Computed values

Compound	Symmetry	System	Theory	Result
Sc25Cd2N27 (scandium cadmium nitride)	R-3m, #166	pair in the far arrangement	PET-OMat-S (machine-learned potential)	pair binding energy (negative = bound) 0.230 eV
MgSn4Te5 (magnesium tin telluride)	R-3m, #166	(11-20) facet, film thickness 6.6 Å	r²SCAN	mean nearest-neighbor separation 2.885 Å; distance between the top and bottom atomic planes of the slab 4.529 Å; minimum distance between any two atoms 2.716 Å